First-principles data

HSE06 run on an O vacancy near the interface of amorphous SiO2 on amorphous InGaZnO4 (model 2), 4.4 Å into the amorphous SiO2 from interface 1, at a site bonded to 2 Si (remark: one site in one model) finished: M_tot (spin) for charge state 0 = 0.00 Bohr magnetons, d(Si–Si), shortest across the vacancy in the 0 charge state = 2.49 angstrom